compound & symmetry & system & theory & electron work function [eV] \\
\hline
cubic Al1 Ni1 Si1 & F$\bar{4}$3m, cubic & (100) slab, spin-paired calculation & r²SCAN & 4.2 \\